We ran r2SCAN+rVV10 on C2/m AlNbO4(001) on Cmcm Ta3N5(023) and found that its W_sep is 1.94 J/m^2, its minimum atom–atom distance between film and substrate is 1.99 Å and its dipole-induced potential shift at the interface is -0.14 eV.

When tetragonal ZnSiAs2 (110) on a zinc-blende BeTe (110) substrate is calculated with r2SCAN+rVV10, the W_sep is 1.37 J/m^2, the d_min across the interface is 2.21 Å and the dipole-induced energy shift at the interface is 0.22 eV.

When 2L-CrCl3 (SG 12) is calculated with r2SCAN+rVV10, the work of separation W_sep is 0.196 J/m^2, the shear stiffness K_s is 9.7 GPa/nm and the vertical gap between the layers' outermost atomic centres is 3.106 Å.

We ran r2SCAN+rVV10 on Pa-3 CuS2(100) on P21/m Ir4Si5(001) and found that its W_sep is 1.75 J/m^2, its minimum atom–atom distance between film and substrate is 2.17 Å and its ΔΦ (CuS2 relative to Ir4Si5) is 0.63 eV.

We ran r2SCAN+rVV10 on hexagonal AuSn (10-10) on a tetragonal InGaAs2 (112) [zincblende (110)] substrate (remark: this method failed a lab check: work of separation) and found that its W_sep is 1.16 J/m^2.

When hexagonal YB2 (10-11) on a L12 ScRh3 (111) substrate is calculated with r2SCAN+rVV10, the W_sep is 3.58 J/m^2, the minimum atom–atom distance between film and substrate is 2.14 Å and the ΔΦ (YB2 relative to ScRh3) is -1.01 eV.

We ran r2SCAN+rVV10 on orthorhombic Ba2ZnBi2 (010) on a hexagonal CdS (11-20) substrate and found that its W_sep is 0.90 J/m^2, its minimum atom–atom distance between film and substrate is 2.95 Å and its dipole-induced potential shift at the interface is -2.41 eV.

When Ir (111) deposited on anti-CdI2-structured Ta2C (0001) is calculated with r2SCAN+rVV10 (remark: this method failed its lab check), the W_sep is 6.53 J/m^2, the adhesion work (no more than twice the surface energy of the metal) is 5.81 J/m^2 and the Young contact angle θ_Y is 0 °.